First-principles data

all-electron r2SCAN ΔSCF on r2SCAN+rVV10 geometries gives a P atom (bonded to 3 Cl) of gaseous phosphorus trichloride (PCl3) (gas phase, single molecule) a P 2p3/2 BE shift from P with 3 bonded H neighbors in PH3 vapor of 2.66 eV.